First-principles data

Calculations on an O atom (neighbours Ga at 1.89 Å (which has 5 O), Ga at 1.90 Å (4 O), Ga at 1.93 Å (4 O); 3.84 Å from the defect) at an O vacancy (charge +2; the missing O was bonded to 3 Ga; nearest metals Ga at 1.7 Å, Ga at 2.0 Å, Ga at 2.0 Å, Ga at 3.0 Å and Ga at 3.5 Å) in amorphous form of Ga2O3 (1 eV smearing, energy calibration from the experimental ZnO peak position) with r2SCAN with half a core hole (remark: not checked against measurements; a learned potential made the glass; includes a lasting rearrangement of the glass) yield an O K-edge absorption cross section at the 1st of 3 peaks of 1.40 Mb, an O K-edge XAS peak cross-section (peak 2 of 3) of 0.98 Mb and a photoabsorption cross-section σ at the 3rd of 3 O K-edge peaks of 1.03 Mb.
Calculations on an O atom (neighbours In at 2.08 Å (which has 4 O), In at 2.10 Å (5 O), In at 2.23 Å (5 O), In at 2.56 Å (6 O)) in low-density amorphous structure of InGaZnO4 at 4.75 grams per cubic centimetre (pristine, quenched model 1, 1 eV broadening, energies calibrated against the measured ZnO peak) with r2SCAN with a full core hole (remark: not checked against measurements; a learned potential made the glass) yield an O K-edge absorption cross section at the 1st of 4 peaks of 1.30 Mb, an O K-edge XAS peak cross-section (peak 2 of 4) of 0.56 Mb, a photoabsorption cross-section σ at the 3rd of 4 O K-edge peaks of 0.59 Mb and an oxygen K-edge X-ray absorption cross section at peak 4 of 4 of 0.41 Mb.
Calculations on an O atom (neighbours Ga at 1.82 Å (which has 4 O), Zn at 1.97 Å (5 O), In at 2.03 Å (6 O)) in amorphous In-Ga-Zn oxide (In:Ga:Zn = 1:3:6) (defect-free, quenched sample 4, 1 eV broadening, energy scale calibrated to ZnO's measured peak) with LAK with a full core hole on r2SCAN geometries (remark: not checked against measurements; a learned potential made the glass) yield an O K-edge absorption cross section at the 1st of 2 peaks of 0.76 Mb and an O K-edge XAS peak cross-section (peak 2 of 2) of 0.93 Mb.
Calculations on an O atom (neighbours Zn at 1.99 Å (which has 4 O), In at 2.20 Å (5 O), In at 2.21 Å (6 O), In at 2.28 Å (6 O)) in non-crystalline In–Ga–Zn oxide with [In]:[Ga]:[Zn] = 4:2:3 (pristine, quenched model 4, 1 eV broadening, energies calibrated against the measured ZnO peak) with r2SCAN with half a core hole (remark: not checked against measurements; a learned potential made the glass) yield an O K-edge absorption cross section at the 1st of 3 peaks of 0.92 Mb, an O K-edge XAS peak cross-section (peak 2 of 3) of 0.78 Mb and a photoabsorption cross-section σ at the 3rd of 3 O K-edge peaks of 1.25 Mb.
With LAK with a full core hole on r2SCAN geometries, we obtain for an O atom (neighbours Ga at 1.86 Å (which has 4 O), In at 2.11 Å (5 O), In at 2.17 Å (5 O)) in amorphous In-Ga oxide (In:Ga = 1:1) (defect-free, quenched sample 2, 1 eV broadening, energy scale calibrated to ZnO's measured peak) (remark: not checked against measurements; a learned potential made the glass) an O K-edge absorption cross section at the 1st of 3 peaks of 1.04 Mb, an O K-edge XAS peak cross-section (peak 2 of 3) of 0.87 Mb and a photoabsorption cross-section σ at the 3rd of 3 O K-edge peaks of 0.37 Mb.
With LAK with a full core hole on r2SCAN geometries, we obtain for an O atom (neighbours Ga at 1.91 Å (which has 4 O), Zn at 2.04 Å (4 O), In at 2.14 Å (5 O), In at 2.21 Å (6 O); 3.8 Å from the defect) at an O vacancy (charge +2; the missing O was bonded to 2 In, 1 Ga and 1 Zn; nearest metals Ga at 2.3 Å, In at 2.3 Å, In at 2.5 Å, Zn at 2.7 Å and In at 3.6 Å) in non-crystalline In–Ga–Zn oxide with [In]:[Ga]:[Zn] = 4:1:1 (1 eV smearing, energy calibration from the experimental ZnO peak position) (remark: not checked against measurements; a learned potential made the glass; includes a lasting rearrangement of the glass) an O K-edge absorption cross section at the 1st of 3 peaks of 1.19 Mb, an O K-edge XAS peak cross-section (peak 2 of 3) of 0.61 Mb and a photoabsorption cross-section σ at the 3rd of 3 O K-edge peaks of 0.47 Mb.
With LAK with a full core hole on r2SCAN geometries, we obtain for an O atom (neighbours In at 2.10 Å (which has 5 O), In at 2.10 Å (5 O), In at 2.19 Å (5 O), In at 2.60 Å (6 O)) in non-crystalline In–Ga–Zn oxide with [In]:[Ga]:[Zn] = 5:1:6 (pristine, quenched model 1, 1 eV broadening, energies calibrated against the measured ZnO peak) (remark: not checked against measurements; a learned potential made the glass) an O K-edge absorption cross section at the 1st of 4 peaks of 1.11 Mb, an O K-edge XAS peak cross-section (peak 2 of 4) of 0.80 Mb, a photoabsorption cross-section σ at the 3rd of 4 O K-edge peaks of 0.78 Mb and an oxygen K-edge X-ray absorption cross section at peak 4 of 4 of 0.47 Mb.
With LAK with a full core hole on r2SCAN geometries, we obtain for an O atom (neighbours Zn at 1.91 Å (which has 3 O), Zn at 2.06 Å (5 O), Zn at 2.13 Å (5 O), In at 2.16 Å (5 O)) in amorphous In-Zn-O with In:Zn = 1:3 (pristine, quenched model 4, 1 eV broadening, energies calibrated against the measured ZnO peak) (remark: not checked against measurements; a learned potential made the glass) an O K-edge absorption cross section at the 1st of 4 peaks of 0.91 Mb, an O K-edge XAS peak cross-section (peak 2 of 4) of 0.88 Mb, a photoabsorption cross-section σ at the 3rd of 4 O K-edge peaks of 0.79 Mb and an oxygen K-edge X-ray absorption cross section at peak 4 of 4 of 0.40 Mb.
With r2SCAN with half a core hole, we obtain for an O atom (neighbours In at 2.03 Å (which has 5 O), In at 2.10 Å (6 O), In at 2.10 Å (6 O)) in amorphous In-Ga-O with In:Ga = 3:1 (pristine, quenched model 4, 1 eV broadening, energies calibrated against the measured ZnO peak) (remark: not checked against measurements; a learned potential made the glass) an O K-edge absorption cross section at the 1st of 2 peaks of 0.80 Mb and an O K-edge XAS peak cross-section (peak 2 of 2) of 1.14 Mb.
Calculations on an O atom (neighbours Zn at 2.03 Å (which has 4 O), In at 2.09 Å (5 O), In at 2.12 Å (5 O), In at 2.34 Å (6 O); 2.43 Å from the defect) at an O vacancy (charge +2; the missing O was bonded to 2 In and 2 Zn; nearest metals In at 2.4 Å, Zn at 2.7 Å, In at 2.8 Å, Zn at 3.2 Å and In at 3.6 Å) in non-crystalline In–Ga–Zn oxide with [In]:[Ga]:[Zn] = 2:1:2 (1 eV smearing, energy calibration from the experimental ZnO peak position) with LAK with a full core hole on r2SCAN geometries (remark: not checked against measurements; a learned potential made the glass; includes a lasting rearrangement of the glass) yield an O K-edge absorption cross section at the 1st of 2 peaks of 1.02 Mb and an O K-edge XAS peak cross-section (peak 2 of 2) of 0.76 Mb.
Calculations on an O atom (of a hydroxyl; neighbours Zn at 1.97 Å (which has 4 O), Zn at 2.06 Å (4 O), Zn at 2.46 Å (5 O); H at 1.024 Å; 1.02 Å from the defect) at interstitial H (charge +1; as a hydroxyl; nearest metals Zn at 2.2 Å, Zn at 2.3 Å, In at 2.4 Å, Zn at 2.8 Å and In at 2.9 Å) in amorphous In-Zn oxide (In:Zn = 1:1) (1 eV broadening, energy scale calibrated to ZnO's measured peak) with r2SCAN with half a core hole (remark: not checked against measurements; a learned potential made the glass) yield an O K-edge absorption cross section at the 1st of 2 peaks of 0.91 Mb and an O K-edge XAS peak cross-section (peak 2 of 2) of 1.51 Mb.
Calculations on an O atom (neighbours Ga at 1.86 Å (which has 4 O), Zn at 1.98 Å (4 O), In at 2.19 Å (6 O), In at 2.21 Å (5 O); 3.99 Å from the defect) at an O vacancy (charge 0; the missing O was bonded to 3 In and 1 Zn; nearest metals In at 1.7 Å, In at 1.9 Å, Zn at 2.2 Å, In at 2.7 Å and In at 3.5 Å) in non-crystalline In–Ga–Zn oxide with [In]:[Ga]:[Zn] = 5:1:3 (1 eV smearing, energy calibration from the experimental ZnO peak position) with r2SCAN with half a core hole (remark: not checked against measurements; a learned potential made the glass) yield an O K-edge absorption cross section at the 1st of 2 peaks of 1.08 Mb and an O K-edge XAS peak cross-section (peak 2 of 2) of 0.61 Mb.
With LAK with a full core hole on r2SCAN geometries, we obtain for an O atom (neighbours Ga at 1.88 Å (which has 4 O), Zn at 1.90 Å (4 O), Zn at 1.95 Å (4 O), Zn at 2.10 Å (4 O)) in non-crystalline In–Ga–Zn oxide with [In]:[Ga]:[Zn] = 3:1:2 (pristine, quenched model 4, 1 eV broadening, energies calibrated against the measured ZnO peak) (remark: not checked against measurements; a learned potential made the glass) an O K-edge absorption cross section at the 1st of 2 peaks of 1.25 Mb and an O K-edge XAS peak cross-section (peak 2 of 2) of 0.36 Mb.
Calculations on an O atom (neighbours Ga at 1.92 Å (which has 4 O), Ga at 1.98 Å (4 O), Zn at 2.06 Å (4 O), Zn at 2.09 Å (4 O); 1.46 Å from the defect) at an O vacancy (charge +2; the missing O was bonded to 1 In, 1 Ga and 2 Zn; nearest metals Zn at 1.7 Å, Zn at 2.1 Å, Ga at 2.3 Å, In at 2.7 Å and Zn at 3.1 Å) in non-crystalline In–Ga–Zn oxide with [In]:[Ga]:[Zn] = 1:1:4 (1 eV smearing, energy calibration from the experimental ZnO peak position) with r2SCAN with half a core hole (remark: not checked against measurements; a learned potential made the glass) yield an oxygen K-shell absorption cross-section σ at the spectrum's only peak of 1.53 Mb.
Calculations on an O atom (neighbours Ga at 1.81 Å (which has 4 O), In at 2.07 Å (5 O), In at 2.14 Å (6 O)) in non-crystalline In–Ga–Zn oxide with [In]:[Ga]:[Zn] = 3:1:1 (pristine, quenched model 2, 1 eV broadening, energies calibrated against the measured ZnO peak) with r2SCAN with half a core hole (remark: not checked against measurements; a learned potential made the glass) yield an O K-edge absorption cross section at the 1st of 4 peaks of 1.00 Mb, an O K-edge XAS peak cross-section (peak 2 of 4) of 1.00 Mb, a photoabsorption cross-section σ at the 3rd of 4 O K-edge peaks of 0.79 Mb and an oxygen K-edge X-ray absorption cross section at peak 4 of 4 of 0.47 Mb.
With r2SCAN with a full core hole, we obtain for an O atom (neighbours Ga at 1.81 Å (which has 4 O), Zn at 2.01 Å (4 O), In at 2.17 Å (6 O)) in non-crystalline In–Ga–Zn oxide with [In]:[Ga]:[Zn] = 1:3:2 (pristine, quenched model 1, 1 eV broadening, energies calibrated against the measured ZnO peak) (remark: not checked against measurements; a learned potential made the glass) an O K-edge absorption cross section at the 1st of 4 peaks of 1.03 Mb, an O K-edge XAS peak cross-section (peak 2 of 4) of 0.56 Mb, a photoabsorption cross-section σ at the 3rd of 4 O K-edge peaks of 0.83 Mb and an oxygen K-edge X-ray absorption cross section at peak 4 of 4 of 0.52 Mb.